Computed values

Formula & Case & Functional & Remark & Result \\
\hline
m-HfO$_2$ & substitutional silicon on the hafnium site adjacent to substitutional tungsten on the hafnium site, in the q = +2 charge state & r2SCAN & such values missed their lab check & O 1s XPS binding energy shift from the pristine host (initial-state approximation, one atom 2.8 Å away from the defect center) 0.66 eV; O 1s XPS binding energy shift from the pristine host (initial-state approximation, one atom 3.1 Å away from the defect center) 1.09 eV; O 1s XPS binding energy shift from the pristine host (initial-state approximation, one atom 3.3 Å away from the defect center) -0.17 eV; O 1s XPS binding energy shift from the pristine host (initial-state approximation, one atom 3.5 Å away from the defect center) 0.90 eV; O 1s XPS binding energy shift from the pristine host (initial-state approximation, one atom 3.6 Å away from the defect center) 0.51 eV; O 1s XPS binding energy shift from the pristine host (initial-state approximation, one atom 3.7 Å away from the defect center) 1.23 eV \\
baddeleyite (ZrO$_2$) & substitutional strontium on the zirconium site adjacent to substitutional titanium on the zirconium site, in the q = -2 charge state & r2SCAN & such values missed their lab check & oxygen 1s initial-state core-level shift (CLS) in binding energy with respect to the pristine crystal, for the one atom with the lower value among 2 inequivalent types 3.2 Å from the center of the defect -0.90 eV; O 1s BE shift vs. defect-free bulk in the initial-state approximation (single atom 3.2 Å from the defect centre, higher-valued of 2 environments at this distance) -0.76 eV; O 1s XPS binding energy shift from the pristine host (initial-state approximation, one atom 3.4 Å away from the defect center) -0.98 eV; O 1s XPS binding energy shift from the pristine host (initial-state approximation, one atom 3.5 Å away from the defect center) -0.29 eV; oxygen 1s initial-state core-level shift (CLS) in binding energy with respect to the pristine crystal, for the one atom with the lower value among 2 inequivalent types 4.0 Å from the center of the defect -0.69 eV; O 1s BE shift vs. defect-free bulk in the initial-state approximation (single atom 4.0 Å from the defect centre, higher-valued of 2 environments at this distance) -0.26 eV \\